Calculated properties

CsLaBi2O7 [P4/mmm], on the lattice of CsLaNb2O7
functional: r²SCAN
theoretical band-gap energy: 0.00 eV